Calculated properties

Ta2MgPbN4 (I-4m2, no. 119) | PET-OMat-S (machine-learned potential) | frequency of the lowest Γ-point optical mode (negative values denote imaginary frequencies) -146.7 cm-1
Zr2BiKO6 (P4/mmm, no. 123) | CHGNet 0.3.0 (machine-learned potential) | frequency of the lowest Γ-point optical mode (negative values denote imaginary frequencies) -200.5 cm-1
matlockite (PbFCl) | SevenNet-l3i5 (machine-learned potential) | frequency of the lowest Γ-point optical mode (negative values denote imaginary frequencies) 33.09 cm-1
MoWTe4 (P-6m2, no. 187), at 6 GPa | rev-vdW-DF2 | frequency of the lowest Γ-point optical mode (negative values denote imaginary frequencies) 39.24 cm-1
W3TaSi8 (I4/mmm, no. 139) | MACE-MPA-0 (machine-learned potential) | frequency of the lowest Γ-point optical mode (negative values denote imaginary frequencies) 114.9 cm-1
W5TaN6 (P3m1, no. 156) | MACE-MPA-0 (machine-learned potential) | frequency of the lowest Γ-point optical mode (negative values denote imaginary frequencies) 32.19 cm-1
SiGe (P63mc, no. 186) | DFT-LDA | frequency of the lowest Γ-point optical mode (negative values denote imaginary frequencies) 54.54 cm-1
TiSi3O8 (C2/m, no. 12), on the lattice of TiGe3O8 | DFT (PBE) | frequency of the lowest Γ-point optical mode (negative values denote imaginary frequencies) -204.0 cm-1 | mean high-frequency relative permittivity 4.987
ZnMgO2 (P3m1, no. 156) | DFT (PBE) | frequency of the lowest Γ-point optical mode (negative values denote imaginary frequencies) 129.8 cm-1 | mean high-frequency relative permittivity 3.767
Be2Li2GeS (P4mm, no. 99) | SevenNet-0 (machine-learned potential) | frequency of the lowest Γ-point optical mode (negative values denote imaginary frequencies) -216.6 cm-1
zirconium silicon sulfide (P4/nmm, no. 129) | revPBE | frequency of the lowest Γ-point optical mode (negative values denote imaginary frequencies) 128.2 cm-1
BaK2GeO4 (I-4, no. 82) | DFT (PBEsol) | frequency of the lowest Γ-point optical mode (negative values denote imaginary frequencies) 24.80 cm-1 | mean high-frequency relative permittivity 2.953 | orientationally averaged refractive index in the long-wavelength limit 1.718 | ne − no 0.005
Zn2STe (P3m1), -2.25% biaxial strain in the (11-20) plane | Stillinger-Weber (force field) | frequency of the lowest Γ-point optical mode (negative values denote imaginary frequencies) 83.59 cm-1
In3GaN3As (P3m1) | DFT (PBEsol) | frequency of the lowest Γ-point optical mode (negative values denote imaginary frequencies) 26.52 cm-1
LiO3Cl (Pnma, no. 62) | DFT (PBEsol) | frequency of the lowest Γ-point optical mode (negative values denote imaginary frequencies) 50.18 cm-1 | mean high-frequency relative permittivity 2.668 | orientationally averaged refractive index in the long-wavelength limit 1.633 [experiment: LiO3Cl (cubic): refractive index 1.64 (at 589 nm)]
Zn3MgS4 (P3m1, no. 156), +1% biaxial strain in the (0001) plane | DFT (PBEsol) | frequency of the lowest Γ-point optical mode (negative values denote imaginary frequencies) 51.02 cm-1
antiperovskite InY3C, +2.4% biaxial strain in the (110) plane | DFT (PBEsol) | frequency of the lowest Γ-point optical mode (negative values denote imaginary frequencies) 84.86 cm-1
TiCdPAs (R3m, no. 160), +1% biaxial strain in the (0001) plane | PET-MAD-S 1.6 (machine-learned potential) | frequency of the lowest Γ-point optical mode (negative values denote imaginary frequencies) 54.25 cm-1
bismuth tellurium iodide, two-dimensional crystal, +1.5% biaxial strain in its plane | DFT (PBE) | frequency of the lowest Γ-point optical mode (negative values denote imaginary frequencies) 58.30 cm-1
MgNaHBr2 (Pmmm, no. 47) | DFT (PBEsol) | frequency of the lowest Γ-point optical mode (negative values denote imaginary frequencies) 57.59 cm-1
Ni6FeOs (C2/m, no. 12) | MACE-MPA-0 (machine-learned potential) | frequency of the lowest Γ-point optical mode (negative values denote imaginary frequencies) 117.1 cm-1
ZnCdSSe (R3m, no. 160) | Stillinger-Weber (force field) | frequency of the lowest Γ-point optical mode (negative values denote imaginary frequencies) 93.66 cm-1
TiLi3 (Pm-3m) | DFT (PBEsol) | frequency of the lowest Γ-point optical mode (negative values denote imaginary frequencies) 164.0 cm-1
Ir4YSrC4 (F222, no. 22) | PET-MAD-S 1.6 (machine-learned potential) | frequency of the lowest Γ-point optical mode (negative values denote imaginary frequencies) -89.49 cm-1